Relaxed structures from a DFT study of S on Sb's site at the Sb core of the 90° Shockley partial in GaSb (F-43m)

They can include metastable forms and reference structures, such as a clean host or a free molecule. Learned potentials proposed many of the starting structures, and made any amorphous part.

The defect in the dipole's cell (Ga288SSb287, charge -3), relaxed in r2SCAN:
576
Lattice="21.2393 -21.3152 0.0118 23.7565 21.3152 -0.032 0 0 17.3492" pbc="T T T"
Sb 22.128 -18.214 0.025
Ga 24.6 -17.316 0.019
Sb 24.493 -14.659 0.012
Sb 16.99 -14.635 0.012
Ga 19.493 -13.751 0.015
Ga 26.958 -13.723 0.004
Sb 11.886 -11.112 0.016
Sb 19.447 -11.088 0.011
Sb 26.918 -11.083 0
Ga 21.954 -10.207 0.007
Sb 21.979 -7.547 0.008
Ga 24.487 -6.657 0.003
Ga 31.902 -6.697 0
Ga 9.301 -6.635 0.017
Ga 16.978 -6.648 0.002
Sb 31.902 -4.061 0.007
Sb 9.209 -3.968 0.022
Sb 17.099 -3.986 -0.003
Sb 24.604 -3.999 0.002
Sb 39.181 -4.047 0.004
Ga 4.151 -3.117 0.024
Ga 19.65 -3.106 0.005
Ga 27.119 -3.101 -0.001
Ga 34.35 -3.085 0.036
S 34.228 -0.695 0.043
Sb 20.012 -0.458 0.007
Sb 41.371 -0.456 -0.011
Ga 30.291 0.339 0.023
Ga 22.536 0.447 0.003
Ga 38.872 0.462 -0.018
Sb 30.541 3.015 -0.011
Sb 22.867 3.097 0.001
Sb 38.385 3.098 -0.004
Sb 15.52 3.237 0
Ga 33.157 3.834 0.033
Ga 25.405 3.987 0.007
Ga 40.875 4.02 -0.012
Ga 17.997 4.068 0.001
Sb 33.132 6.544 0.005
Sb 25.512 6.649 -0.001
Sb 18.065 6.702 -0.003
Ga 28.043 7.514 0.006
Ga 35.647 7.504 -0.006
Ga 20.553 7.574 -0.006
Sb 20.571 10.221 -0.006
Sb 28.07 10.184 -0.003
Ga 15.604 11.072 -0.004
Ga 23.063 11.107 -0.009
Ga 30.59 11.067 0.002
Sb 15.571 13.708 0.012
Sb 30.557 13.742 -0.008
Sb 23.02 13.762 -0.009
Ga 18.036 14.624 -0.011
Ga 25.515 14.645 -0.01
Sb 25.411 17.303 -0.011
Ga 20.392 18.194 -0.013
Sb 3.797 -0.457 0.116
Ga 1.262 0.444 0.061
Ga 8.603 0.423 0.084
Ga 14.941 0.679 0.346
Ga 12.656 0.666 1.346
Sb 13.222 -3.868 2.005
Sb 11.881 3.159 2.026
Sb 30.631 -11.083 2.141
Ga 13.168 -6.559 2.096
Ga 15.85 -3.048 2.144
Sb 37.683 -0.486 2.123
Ga 35.104 0.204 2.078
Ga 26.327 0.426 2.132
Sb 34.536 2.891 2.135
Ga 7.037 4.055 2.126
Ga 14.291 4.155 2.132
Ga 9.423 7.604 2.096
Sb 18.39 -18.196 2.195
Ga 20.876 -17.305 2.194
Sb 20.753 -14.65 2.184
Sb 28.198 -14.62 2.156
Ga 15.697 -13.767 2.185
Ga 23.243 -13.767 2.178
Sb 15.669 -11.088 2.173
Sb 23.194 -11.112 2.174
Ga 10.625 -10.184 2.19
Ga 18.187 -10.196 2.184
Ga 25.681 -10.217 2.173
Ga 33.128 -10.243 2.153
Sb 25.696 -7.572 2.171
Sb 33.103 -7.617 2.161
Sb 10.632 -7.482 2.179
Sb 18.214 -7.526 2.189
Ga 20.741 -6.652 2.181
Ga 28.186 -6.696 2.163
Ga 35.562 -6.695 2.166
Sb 28.254 -4.058 2.17
Sb 35.513 -4.051 2.203
Sb 5.457 -3.985 2.201
Sb 20.863 -3.99 2.187
Ga 30.729 -3.18 2.202
Ga 23.395 -3.095 2.174
Ga 37.959 -3.134 2.172
Ga 7.962 -3.032 2.236
Sb 16.407 -0.432 2.243
Sb 23.75 -0.449 2.168
Ga 18.897 0.449 2.202
Ga 42.525 0.465 2.171
Sb 4.603 3.095 2.179
Sb 19.152 3.107 2.17
Sb 26.67 3.08 2.157
Ga 29.264 3.908 2.174
Ga 37.02 3.932 2.16
Ga 21.654 4 2.169
Sb 29.318 6.595 2.158
Sb 36.946 6.614 2.159
Sb 21.767 6.658 2.163
Sb 14.354 6.765 2.163
Ga 24.273 7.55 2.165
Ga 31.867 7.455 2.182
Ga 16.845 7.585 2.165
Sb 16.845 10.22 2.168
Sb 24.307 10.211 2.162
Sb 31.879 10.161 2.164
Ga 19.326 11.104 2.161
Ga 26.816 11.097 2.162
Sb 19.28 13.75 2.161
Sb 26.788 13.763 2.162
Ga 21.757 14.644 2.158
Ga 29.298 14.661 2.166
Sb 21.645 17.296 2.156
Ga 24.117 18.189 2.154
Sb 23.79 20.85 2.172
Sb 31.307 -0.626 2.288
Ga 5.098 0.451 2.268
Sb 7.687 -0.365 2.425
Sb 12.666 -0.384 3.874
Ga 12.074 -2.981 4.228
Sb 33.804 -0.585 4.242
Ga 10.677 4.113 4.226
Sb 10.661 6.742 4.248
Sb 24.484 -14.664 4.349
Ga 26.96 -13.77 4.34
Sb 19.45 -11.1 4.347
Sb 26.907 -11.125 4.337
Ga 14.39 -10.171 4.332
Ga 21.955 -10.217 4.344
Ga 29.386 -10.243 4.319
Sb 21.983 -7.559 4.343
Sb 29.376 -7.617 4.331
Sb 14.404 -7.475 4.305
Ga 31.867 -6.801 4.341
Ga 24.485 -6.66 4.34
Sb 31.855 -4.2 4.349
Sb 24.6 -4.008 4.341
Sb 39.187 -4.033 4.339
Ga 27.106 -3.115 4.344
Sb 27.448 -0.478 4.335
Sb 41.333 -0.45 4.335
Ga 38.805 0.448 4.32
Sb 30.493 2.958 4.339
Sb 15.44 3.103 4.275
Sb 22.879 3.098 4.331
Sb 38.355 3.093 4.336
Sb 8.213 3.225 4.329
Ga 33.153 3.71 4.34
Ga 17.926 3.993 4.331
Ga 25.42 3.982 4.322
Ga 40.852 4.007 4.333
Sb 33.133 6.465 4.326
Sb 18.036 6.65 4.329
Sb 25.527 6.651 4.323
Ga 20.528 7.54 4.329
Ga 28.06 7.528 4.318
Ga 35.633 7.479 4.328
Ga 13.133 7.617 4.328
Sb 13.118 10.239 4.327
Sb 20.555 10.195 4.326
Sb 28.096 10.207 4.321
Ga 15.602 11.107 4.326
Ga 23.047 11.09 4.329
Ga 30.622 11.109 4.324
Sb 15.563 13.744 4.326
Sb 23.005 13.747 4.328
Sb 30.623 13.804 4.325
Ga 18.034 14.638 4.325
Ga 25.498 14.632 4.327
Sb 25.382 17.289 4.327
Ga 20.396 18.204 4.325
Sb 22.13 -18.213 4.365
Ga 24.604 -17.314 4.361
Sb 16.988 -14.648 4.353
Ga 19.491 -13.761 4.354
Sb 11.882 -11.129 4.351
Ga 16.949 -6.612 4.356
Ga 9.386 -6.517 4.358
Sb 17.036 -3.938 4.366
Sb 9.411 -3.803 4.363
Ga 34.259 -3.185 4.358
Ga 4.113 -3.13 4.357
Ga 19.61 -3.086 4.35
Sb 3.761 -0.467 4.364
Sb 19.977 -0.438 4.423
Ga 30.001 0.296 4.393
Ga 1.247 0.446 4.356
Ga 15.151 0.429 4.392
Ga 22.529 0.447 4.358
Ga 8.798 0.657 4.7
Ga 11.079 0.652 5.702
Sb 11.828 3.143 6.372
Ga 9.431 7.578 6.439
Sb 18.372 -18.211 6.54
Ga 20.861 -17.316 6.535
Sb 20.748 -14.657 6.527
Sb 28.192 -14.619 6.523
Ga 15.688 -13.768 6.515
Ga 23.24 -13.771 6.521
Sb 15.667 -11.092 6.497
Sb 23.192 -11.114 6.516
Sb 30.632 -11.103 6.482
Ga 10.623 -10.194 6.517
Ga 18.185 -10.209 6.512
Ga 25.68 -10.214 6.504
Ga 33.119 -10.238 6.511
Sb 25.698 -7.566 6.51
Sb 33.102 -7.62 6.515
Sb 10.63 -7.493 6.522
Sb 18.218 -7.545 6.506
Ga 20.74 -6.664 6.508
Ga 28.191 -6.681 6.501
Ga 35.567 -6.712 6.51
Ga 13.162 -6.565 6.494
Sb 35.513 -4.086 6.508
Sb 5.429 -4.022 6.514
Sb 20.86 -4.006 6.505
Sb 28.278 -4.042 6.512
Sb 13.209 -3.871 6.484
Ga 7.921 -3.062 6.51
Ga 23.387 -3.108 6.506
Ga 30.749 -3.116 6.488
Ga 37.94 -3.117 6.491
Sb 31.337 -0.56 6.499
Sb 23.731 -0.461 6.512
Sb 37.622 -0.477 6.471
Ga 34.973 0.279 6.531
Ga 26.245 0.446 6.486
Ga 42.533 0.45 6.512
Sb 4.6 3.103 6.519
Sb 19.128 3.097 6.505
Sb 26.648 3.09 6.493
Ga 29.228 3.947 6.471
Ga 37.004 3.931 6.515
Ga 14.312 4.014 6.46
Ga 21.646 3.984 6.495
Ga 7.045 4.061 6.526
Sb 21.762 6.648 6.497
Sb 29.303 6.62 6.487
Sb 36.941 6.612 6.497
Sb 14.335 6.664 6.475
Ga 24.273 7.533 6.492
Ga 31.857 7.455 6.475
Ga 16.815 7.558 6.49
Sb 16.829 10.205 6.492
Sb 24.302 10.196 6.493
Sb 31.875 10.159 6.485
Ga 19.317 11.086 6.491
Ga 26.813 11.076 6.49
Sb 19.275 13.733 6.488
Sb 26.775 13.74 6.491
Ga 21.751 14.643 6.495
Ga 29.283 14.63 6.488
Sb 21.646 17.297 6.496
Ga 24.12 18.194 6.501
Sb 23.831 20.861 6.516
Ga 15.801 -3.008 6.558
Sb 7.341 -0.443 6.619
Ga 4.859 0.439 6.572
Ga 18.669 0.455 6.584
Sb 34.499 2.956 6.555
Sb 16.065 -0.346 6.741
Sb 11.077 -0.416 8.208
Ga 29.951 0.365 8.523
Ga 29.404 -10.214 8.65
Sb 14.435 -7.531 8.641
Ga 11.705 -3.013 8.555
Sb 30.438 3.015 8.648
Ga 10.692 4.088 8.56
Sb 10.653 6.714 8.605
Ga 13.136 7.564 8.642
Sb 13.125 10.189 8.646
Sb 22.128 -18.219 8.704
Ga 24.599 -17.319 8.697
Sb 16.966 -14.66 8.69
Sb 24.491 -14.662 8.689
Ga 19.473 -13.767 8.693
Ga 26.955 -13.726 8.68
Sb 11.876 -11.129 8.691
Sb 19.435 -11.102 8.687
Sb 26.915 -11.087 8.675
Ga 14.395 -10.213 8.669
Ga 21.943 -10.217 8.683
Sb 21.968 -7.558 8.685
Sb 29.411 -7.577 8.663
Ga 16.971 -6.655 8.678
Ga 24.473 -6.666 8.678
Ga 31.899 -6.712 8.679
Ga 9.301 -6.638 8.69
Sb 31.921 -4.082 8.66
Sb 39.169 -4.066 8.65
Sb 9.209 -3.97 8.696
Sb 17.091 -3.991 8.672
Sb 24.582 -4.01 8.683
Ga 34.4 -3.244 8.747
Ga 4.147 -3.121 8.7
Ga 19.641 -3.111 8.678
Ga 27.088 -3.111 8.665
Sb 20 -0.462 8.678
Sb 27.405 -0.467 8.66
Sb 41.332 -0.47 8.675
Ga 1.256 0.438 8.749
Ga 38.8 0.368 8.666
Ga 22.518 0.451 8.664
Sb 38.332 3.026 8.674
Sb 8.277 3.101 8.662
Sb 22.866 3.098 8.669
Sb 15.523 3.238 8.673
Ga 33.055 3.832 8.665
Ga 25.405 3.986 8.661
Ga 40.819 3.991 8.677
Ga 18 4.072 8.672
Sb 33.096 6.54 8.663
Sb 25.514 6.647 8.666
Sb 18.063 6.71 8.665
Ga 28.047 7.514 8.661
Ga 35.621 7.48 8.661
Ga 20.555 7.573 8.665
Sb 20.568 10.221 8.665
Sb 28.07 10.182 8.664
Ga 30.596 11.048 8.663
Ga 15.6 11.086 8.664
Ga 23.062 11.102 8.663
Sb 15.556 13.721 8.673
Sb 30.56 13.729 8.661
Sb 23.016 13.757 8.663
Ga 18.029 14.613 8.652
Ga 25.512 14.639 8.664
Sb 25.408 17.297 8.665
Ga 20.377 18.187 8.661
Sb 3.792 -0.462 8.797
Ga 8.606 0.422 8.758
Sb 34.859 -0.67 9.04
Ga 14.95 0.679 9.019
Ga 12.662 0.664 10.019
Sb 13.221 -3.869 10.68
Sb 37.456 -0.588 10.73
Sb 11.884 3.156 10.7
Sb 28.195 -14.628 10.829
Sb 15.643 -11.126 10.848
Sb 23.195 -11.111 10.848
Sb 30.626 -11.1 10.814
Ga 33.125 -10.28 10.824
Ga 25.684 -10.209 10.846
Sb 33.107 -7.661 10.823
Sb 25.703 -7.56 10.843
Ga 28.197 -6.675 10.829
Ga 13.166 -6.561 10.77
Sb 28.284 -4.025 10.829
Ga 30.784 -3.157 10.836
Ga 37.982 -3.171 10.833
Ga 23.369 -3.103 10.849
Ga 15.848 -3.048 10.82
Sb 30.993 -0.498 10.776
Ga 26.205 0.451 10.825
Sb 19.156 3.109 10.843
Sb 26.634 3.091 10.838
Ga 36.928 3.811 10.834
Ga 29.216 3.943 10.829
Ga 7.038 4.048 10.8
Ga 21.66 3.999 10.845
Ga 14.295 4.152 10.807
Sb 36.88 6.532 10.829
Sb 29.299 6.618 10.838
Sb 21.769 6.659 10.838
Sb 14.356 6.762 10.837
Ga 24.278 7.545 10.838
Ga 9.421 7.59 10.77
Ga 16.845 7.59 10.837
Sb 16.841 10.225 10.839
Sb 24.307 10.207 10.836
Sb 31.874 10.16 10.842
Ga 19.324 11.104 10.835
Ga 26.819 11.089 10.836
Sb 19.272 13.748 10.832
Sb 26.788 13.756 10.835
Ga 21.752 14.638 10.832
Ga 29.3 14.652 10.836
Sb 21.639 17.288 10.826
Ga 24.111 18.183 10.829
Sb 18.381 -18.213 10.863
Ga 20.868 -17.311 10.867
Sb 20.749 -14.656 10.857
Ga 15.646 -13.819 10.857
Ga 23.24 -13.767 10.852
Ga 10.622 -10.188 10.862
Ga 18.164 -10.222 10.858
Sb 10.63 -7.485 10.854
Sb 18.198 -7.546 10.864
Ga 35.576 -6.783 10.893
Ga 20.724 -6.666 10.855
Sb 35.554 -4.166 10.922
Sb 5.459 -3.993 10.873
Sb 20.842 -4.002 10.864
Ga 7.962 -3.034 10.91
Sb 23.67 -0.45 10.862
Sb 16.411 -0.432 10.921
Ga 5.101 0.446 10.941
Ga 42.492 0.443 10.853
Ga 18.904 0.451 10.882
Sb 34.279 2.954 10.888
Sb 4.606 3.09 10.852
Ga 31.854 7.455 10.853
Sb 23.769 20.842 10.855
Ga 33.493 0.376 11.035
Sb 7.689 -0.368 11.099
Sb 12.67 -0.384 12.549
Ga 12.075 -2.98 12.903
Ga 38.682 0.406 12.923
Ga 10.678 4.108 12.9
Sb 10.661 6.736 12.924
Sb 22.135 -18.217 13.03
Ga 24.607 -17.316 13.03
Sb 16.97 -14.668 13.02
Sb 24.484 -14.666 13.02
Ga 19.478 -13.774 13.023
Ga 26.96 -13.773 13.012
Sb 11.878 -11.131 13.025
Sb 19.442 -11.111 13.019
Sb 26.904 -11.129 13.009
Ga 29.385 -10.254 12.989
Ga 14.386 -10.177 13.005
Ga 21.949 -10.223 13.016
Sb 21.978 -7.564 13.015
Sb 29.369 -7.627 12.997
Sb 14.401 -7.479 12.979
Ga 31.867 -6.847 12.988
Ga 24.48 -6.662 13.01
Ga 16.945 -6.616 13.031
Ga 9.386 -6.517 13.031
Sb 31.859 -4.24 12.982
Sb 24.591 -4.008 13.008
Sb 39.193 -4.047 13.015
Sb 17.031 -3.941 13.043
Sb 9.412 -3.804 13.037
Ga 4.114 -3.134 13.028
Ga 19.604 -3.088 13.03
Ga 27.098 -3.115 12.994
Sb 3.764 -0.471 13.035
Sb 27.372 -0.464 13.006
Sb 41.263 -0.466 13.001
Ga 1.25 0.442 13.022
Ga 29.877 0.405 12.96
Sb 30.439 3.027 13.026
Sb 15.442 3.104 12.952
Sb 22.875 3.101 13.018
Sb 38.327 3.061 12.998
Sb 8.213 3.221 13.003
Ga 17.929 3.993 13.005
Ga 25.414 3.99 13.016
Ga 40.837 3.985 12.99
Sb 18.037 6.65 13.002
Sb 25.525 6.656 13.01
Ga 20.529 7.542 13.005
Ga 28.058 7.531 13.011
Ga 35.628 7.477 13.002
Ga 13.133 7.607 13.005
Sb 13.119 10.227 13.005
Sb 20.554 10.197 13.002
Sb 28.094 10.209 13.006
Ga 15.61 11.074 13.023
Ga 23.048 11.088 13.004
Ga 30.62 11.11 13.004
Sb 15.578 13.703 13.046
Sb 23.005 13.744 13.001
Sb 30.623 13.805 13.001
Ga 18.038 14.626 13.01
Ga 25.499 14.628 13
Sb 25.383 17.285 12.998
Ga 20.399 18.198 12.999
Ga 34.28 -3.3 13.074
Sb 19.967 -0.439 13.116
Ga 15.155 0.43 13.069
Ga 22.515 0.451 13.07
Ga 33.076 3.816 13.092
Sb 33.103 6.531 13.055
Ga 8.801 0.655 13.373
Sb 33.788 -0.714 13.489
Ga 11.081 0.651 14.376
Sb 31.213 -0.671 14.959
Sb 11.827 3.141 15.049
Ga 30.736 -3.264 15.135
Ga 14.311 4.013 15.137
Ga 9.431 7.578 15.112
Sb 18.382 -18.208 15.194
Ga 20.871 -17.315 15.197
Sb 20.749 -14.657 15.195
Sb 28.193 -14.618 15.196
Ga 15.695 -13.77 15.186
Ga 23.241 -13.772 15.192
Sb 15.668 -11.092 15.169
Sb 23.191 -11.115 15.188
Sb 30.632 -11.102 15.156
Ga 10.624 -10.188 15.194
Ga 18.187 -10.209 15.185
Ga 25.679 -10.22 15.176
Ga 33.119 -10.239 15.183
Sb 25.692 -7.572 15.179
Sb 33.097 -7.617 15.187
Sb 10.63 -7.488 15.197
Sb 18.22 -7.544 15.179
Ga 20.743 -6.663 15.183
Ga 28.185 -6.703 15.169
Ga 35.569 -6.736 15.221
Ga 13.162 -6.562 15.169
Sb 28.242 -4.062 15.168
Sb 35.526 -4.096 15.24
Sb 5.43 -4.02 15.187
Sb 20.866 -4.004 15.179
Sb 13.209 -3.869 15.16
Ga 37.955 -3.155 15.182
Ga 7.922 -3.061 15.184
Ga 23.394 -3.105 15.182
Ga 15.8 -3.007 15.235
Sb 23.762 -0.46 15.211
Sb 37.674 -0.501 15.194
Ga 4.863 0.44 15.24
Ga 26.294 0.445 15.224
Ga 42.528 0.452 15.152
Sb 4.6 3.104 15.191
Sb 19.126 3.097 15.183
Sb 26.647 3.094 15.193
Ga 29.222 3.944 15.202
Ga 37.033 3.942 15.185
Ga 21.643 3.987 15.18
Ga 7.045 4.061 15.198
Sb 29.303 6.622 15.189
Sb 36.943 6.62 15.171
Sb 14.334 6.663 15.155
Sb 21.76 6.65 15.175
Ga 16.82 7.542 15.171
Ga 24.269 7.537 15.176
Ga 31.846 7.49 15.2
Sb 16.839 10.184 15.182
Sb 24.302 10.199 15.172
Sb 31.869 10.183 15.181
Ga 19.32 11.087 15.173
Ga 26.812 11.079 15.173
Sb 19.281 13.736 15.173
Sb 26.775 13.743 15.168
Ga 21.758 14.644 15.171
Ga 29.282 14.633 15.163
Sb 21.652 17.299 15.17
Ga 24.127 18.196 15.172
Sb 23.831 20.861 15.177
Sb 7.343 -0.443 15.291
Ga 18.663 0.455 15.271
Sb 34.532 2.943 15.257
Sb 16.061 -0.345 15.422
Ga 35.165 0.304 15.478
Sb 11.075 -0.416 16.883
Ga 11.705 -3.012 17.23
Ga 10.69 4.091 17.235
Ga 14.406 -10.202 17.342
Ga 29.408 -10.206 17.323
Sb 29.412 -7.568 17.339
Sb 14.441 -7.522 17.314
Sb 27.62 -0.477 17.32
Sb 8.274 3.104 17.337
Sb 10.651 6.718 17.281
Ga 13.134 7.572 17.319
Sb 13.12 10.2 17.326
